First-principles data

Q: What does RPBE//rev-vdW-DF2 give for dissociation of adsorbed SiFI2 into adsorbed SiFI and an adsorbed I atom on Ni-terminated δ-Ni2Si(100) (axes b < a < c) (remark: no saddle, as the path falls straight to the products)?
A: The energy of the highest point on the proposed path relative to the adsorbed reactant is 0.13 eV.

Task: estimate the DFT-r2SCAN result for an O atom (bonded to 1 In and 2 Zn; 3.07 Å from the defect) at an O vacancy holding one H (charge +1; as H on metal; the missing O was bonded to 1 In, 1 Ga and 2 Zn; nearest metals Zn at 2.0 Å, Zn at 2.0 Å, In at 2.5 Å, Ga at 2.9 Å and Ga at 3.2 Å) in amorphous 3:1:2 indium-gallium-zinc oxide (remark: not checked against measurements; a learned potential made the glass; without the cell's charged background, about 0.2 eV higher per unit of positive charge; with the core hole its sign may differ).
Answer: O 1s binding energy shift in the initial-state approximation, relative to the O mean in the pristine film -0.65 eV and initial-state chemical shift of the O 1s XPS binding energy from the same atom's defect-free value 0.12 eV

Task: estimate the B2GP-PLYP-D3(BJ)//ωB97X-D3(BJ) result for the gas-phase ion-pair formation e⁻ + LaMeCl2 → LaCl2⁺ + CH3⁻ + e⁻ (remark: not checked against measurements).
Answer: minimum energy thermochemically required for the reaction at 0 K 8.66 eV

Task: estimate the r2SCAN+rVV10 result for bis(cyclopentadienyl)cobalt adsorbed on a-Si3N4 with 4.3 NH2/nm² and 4.3 NH/nm² (1.16 nm² supercell) (remark: not checked against measurements; one patch of a glass that a learned potential made; the slab has a lower form).
Answer: non-dissociative adsorption energy (negative if bound) -0.74 eV